Computed values

crystal & system & method & remark & E_a from the adsorbed reactant [eV] & activation barrier for the back reaction starting from separately adsorbed products [eV] \\
\hline
elementary step HCOOH* → COOH* + H* on F-covered Ir(211) with 12.8 preadsorbed F atoms per nm² & 1.09 nm² of surface per periodic cell & r²SCAN+rVV10//rev-vdW-DF2 & the same calculation in rev-vdW-DF2 missed its lab check on clean surfaces' barriers; the layer rearranges into a higher form than its reference, and a lower one may exist & 1.17 & 1.12 \\
elementary step H2O* ⟶ OH* + H* on a Ru(0001) surface precovered with 2,3-dimethylbutadiene at 1.3 nm⁻² & 1.59 nm² cell, dmbd: 2,3-dimethylbutadiene & RPBE//rev-vdW-DF2 & - & 0.75 & 1.04 \\